With r2SCAN+rVV10, we obtain for Sr12Bi5P2 in C2/m a mean atomic volume of 42 A^3/atom.